Q: What does r2SCAN give for Cd4HfSnO8 (P2/m) (remark: doubtful)?
A: The hole mass (harmonic mean over directions) is 1.499 m_e.

Q: What does GFN1-xTB (tight binding) give for WSSe (P-3m1) (under biaxial strain of +2% in the (0001) plane)?
A: The hole mass (harmonic mean over directions) is 0.688 m_e, the energy relative to the unstrained cell is 9.438 meV/atom and the mean in-plane stress, positive in tension is 4.079 GPa.